Pt6Au5Zn [P-6m2], -0.8% biaxial strain in the (10-10) plane
functional: PET-MAD-S 1.6 (machine-learned potential)
energy relative to the unstrained cell: 1.585 meV/atom
mean in-plane stress, positive in tension: -1.968 GPa

HgS (mercury sulfide) [P6_3mc], +2.25% shear, axes [11-20] and [1-100]
functional: PET-OMat-S (machine-learned potential)
energy relative to the unstrained cell: 0.633 meV/atom
shear stress: 0.346 GPa

ordered W0.25Mo0.75 [Pmma], +2.4% [001] uniaxial strain
functional: PET-MAD-S 1.6 (machine-learned potential)
energy relative to the unstrained cell: 7.660 meV/atom
uniaxial stress, positive in tension: 6.428 GPa

Pt2S2SeTe [Cm], -2% [100] uniaxial strain
functional: PET-OMat-S (machine-learned potential)
remark: doubtful: it relaxed to a cell whose proportions differ from the given one's by over 8%
energy relative to the unstrained cell: 0.568 meV/atom
uniaxial stress, positive in tension: -0.422 GPa

BiGe2S5Sb [Cm], uniaxial ε_[001] = -1.5%, ε⊥ = 0
functional: DFT (PBEsol)
energy relative to the unstrained cell: 1.947 meV/atom
uniaxial stress, positive in tension: -1.675 GPa

ordered PbS0.5Se0.5 [R-3m], (0001) in-plane biaxial strain of +3%
functional: TPSS
energy relative to the unstrained cell: 10.86 meV/atom
mean in-plane stress, positive in tension: 2.025 GPa

ordered Ge0.75Si0.25 [C2/m], (001) in-plane biaxial strain of -3%
functional: DFT (PBEsol)
energy relative to the unstrained cell: 20.23 meV/atom
mean in-plane stress, positive in tension: -5.050 GPa

HfNCl (hafnium nitride chloride) [R-3m], (0001) in-plane biaxial strain of +1.6%
functional: PET-OMAD-S+D3(BJ) (machine-learned potential)
energy relative to the unstrained cell: 7.020 meV/atom
mean in-plane stress, positive in tension: 4.231 GPa

hexagonal barium titanium sulfide [P6_3/mmc], +0.5% [1-100] uniaxial strain
functional: DFT (PBE)
energy relative to the unstrained cell: 0.079 meV/atom
uniaxial stress, positive in tension: 0.316 GPa

BeZn3Te4 [P3m1], +5.4% shear strain between [1-100] and [0001]
functional: DFT (r2SCAN)
energy relative to the unstrained cell: 5.712 meV/atom
shear stress: 1.250 GPa

Zn4GeSiO8 [I-4], +4.5% uniaxial strain along [100], other dimensions held
functional: MACE-MPA-0+D3(BJ) (machine-learned potential)
energy relative to the unstrained cell: 11.60 meV/atom
uniaxial stress, positive in tension: 6.888 GPa

ordered ZnS0.6Se0.4 [R3m], (10-10) in-plane biaxial strain of +3%
functional: Stillinger-Weber (force field)
energy relative to the unstrained cell: 13.80 meV/atom
mean in-plane stress, positive in tension: 3.431 GPa